At the PW6B95-D3(BJ)//ωB97X-D3(BJ) level, the product complex of the gas-phase silylation WBr5 + SiH4 → W(SiH3)Br4 + HBr (doublet) (remark: not checked against measurements; strong spin-orbit coupling is left out) shows a relative enthalpy at 298 K (vs. separated reactants) of 46.1 kJ/mol.
According to PBEsol, rs-GaN with 18.8% Ge and 6.25% charge-compensating vacancies on the cation sites (unstressed, disorder represented by a single Ga36Ge9N48 quasirandom cell) (remark: the same calculation in r2SCAN+rVV10 missed its lab check) has a relative energy with respect to the wurtzite phase of 636.5 meV per formula unit.
According to r²SCAN, interstitial N (N_{i}) in HfZrO4 (Pc, monoclinic) (polar orthorhombic phase, Hf and Zr in alternate (001) planes, charge 0, at a 3-fold site of O, C1 symmetry, local vibrational mode: the only one, mainly a stretch of O-N) (remark: its lab check passed, but had no case like this) has a vibrational frequency in the harmonic approximation of 1140 1/cm, a harmonic LVM frequency (defect nitrogen as ¹⁵N instead of ¹⁴N) of 1118 1/cm and a ¹⁸O-labelled mode wavenumber in the harmonic approximation (label replacing one ¹⁶O at 1.35 Å from the N of the defect) of 1113 1/cm.
At the r2SCAN+rVV10 level, scandium-doped wurtzite GaN (25% of cation sites) ((0001) layer, +2% biaxial strain, one quasi-random Ga36Sc12N48 structure, lowest polarization-inversion path found with no constraint on the path, 48 formula units) (remark: not checked against measurements) shows an energy barrier to polarisation reversal, ΔEb of 83.7 meV per formula unit.